DFT results

compound; symmetry; functional; energy of mixing from ZnGeAs2 and ZnGeP2 in the I-42d structure [meV/atom]
ZnGeAsP; I2_12_12_1, no. 24; PBE; 7.503